{"compound": "Ca2PbO3", "space_group": "P-3m1, #164", "method": "SevenNet-0+D3(BJ) (machine-learned potential)", "remark": "without LO-TO splitting", "top optical phonon [cm⁻¹]": 472}
{"compound": "Cs2AuIrCl6", "space_group": "Fm-3m", "method": "SevenNet-l3i5 (machine-learned potential)", "remark": "without LO-TO splitting", "top optical phonon [cm⁻¹]": 242}
{"compound": "Y3Mg4Al2", "space_group": "C2/m, #12", "method": "LDA", "remark": "without LO-TO splitting", "top optical phonon [cm⁻¹]": 301}
{"compound": "C20H20S2", "space_group": "P-1, #2", "method": "rVV10", "remark": "without LO-TO splitting", "top optical phonon [cm⁻¹]": 3096}
{"compound": "Ti5FeZn4", "space_group": "P4/mmm, #123", "method": "LDA", "remark": "without LO-TO splitting", "top optical phonon [cm⁻¹]": 309}
{"compound": "ordered NiGeTe0.5Se0.5", "space_group": "P2_1, #4", "method": "PET-OMat-S (machine-learned potential)", "remark": "without LO-TO splitting", "top optical phonon [cm⁻¹]": 253}
{"compound": "SnC8Si3", "space_group": "P3m1", "method": "PET-MAD-S 1.6 (machine-learned potential)", "remark": "without LO-TO splitting", "top optical phonon [cm⁻¹]": 1171}
{"compound": "Ti2GeSiO8", "space_group": "I-4", "method": "SevenNet-0 (machine-learned potential)", "remark": "without LO-TO splitting", "top optical phonon [cm⁻¹]": 834}
{"compound": "Y2AgZn4Ga3", "space_group": "P-4m2, #115", "method": "PET-OMat-S (machine-learned potential)", "remark": "without LO-TO splitting", "top optical phonon [cm⁻¹]": 247}
{"compound": "Nb4C3P", "space_group": "R-3m, #166", "method": "PET-OMat-S (machine-learned potential)", "remark": "without LO-TO splitting", "top optical phonon [cm⁻¹]": 611}
{"compound": "Hf3Ir", "space_group": "Pm-3n, #223", "method": "MACE-MPA-0 (machine-learned potential)", "remark": "without LO-TO splitting", "top optical phonon [cm⁻¹]": 132}
{"compound": "C7H9N", "space_group": "C2/c", "method": "PET-MAD-S 1.6+D3(BJ) (machine-learned potential)", "remark": "without LO-TO splitting", "top optical phonon [cm⁻¹]": 3133}
{"compound": "V2CrMn", "space_group": "P4/mmm, #123", "method": "PBEsol", "remark": "without LO-TO splitting", "top optical phonon [cm⁻¹]": 340}
{"compound": "Mo2FeTe4", "space_group": "P-1", "method": "PET-OMat-S (machine-learned potential)", "remark": "without LO-TO splitting", "top optical phonon [cm⁻¹]": 295}
{"compound": "ordered CuGaS1.5Te0.5", "space_group": "C2, #5", "method": "r2SCAN", "remark": "without LO-TO splitting", "top optical phonon [cm⁻¹]": 337}
{"compound": "CaLaAu2Pb2", "space_group": "P-3m1, #164", "method": "MACE-MPA-0 (machine-learned potential)", "remark": "without LO-TO splitting", "top optical phonon [cm⁻¹]": 161}